Simulation summary

We ran AM05 on the (010) surface plane of monoclinic TaBiBa₂O₆ (film 6.0 angstroms in thickness) and found that its E_vac − E_VBM is 4.91 eV.
When I substituting for Se (site 3 of 3) in Sn4S5Se3 (space group Pm) (1 in 6) is calculated with SCAN (remark: doubtful: it includes the strain energy of another functional's geometry), the substitution energy is 0.27 eV.